First-principles data

Compound & Symmetry & Functional & Remark & Formation energy per atom [eV per atom] \\
\hline
KHBr$_{2}$ & R$\bar{3}$m & WC & - & -1.12 \\
CaCo$_{3}$B$_{2}$ & P6/mmm & MS-PBEl & - & -0.24 \\
BaPbF$_{4}$ & P4/mmm & RPA@r2SCAN & - & -3.28 \\
BaMg2Cu2 & I4/mmm & BEEF-vdW & - & -0.10 \\
InAl3Sb2As2 & Cm & LDA & doubtful: it includes the strain energy of another functional's geometry & -0.21 \\
Mg$_{3}$SeO$_{2}$ & Cmc2$_{1}$ & r2SCAN-L & - & -2.29 \\
MgHgZnTe3 & Cm & r²SCAN & - & -0.59 \\
BaMg2InGa & I4mm & OFR2 & - & -0.38 \\